r2SCAN gives ZnPbSSe (Pmm2, #25) a formation energy of -0.6 eV per atom. PBE predicts that Ba2TiSnO6 (Pmm2) (+2.4% biaxial strain in the (100) plane, other dimensions held) has a ⟨d_NN⟩ of 2.174 Å, a shortest Ba–X distance (X in the first shell) of 2.887 Å and a d_max from Ba to its first coordination shell of 3.074 Å.